At the SevenNet-l3i5 (machine-learned potential) level, Nb2RhAu2 in Immm shows a volume of 17.3 Å³/atom.
At the r2SCAN+D3(BJ) level, Mo3S3SeTe2 in Cm shows a volume of 20.9 Å³/atom.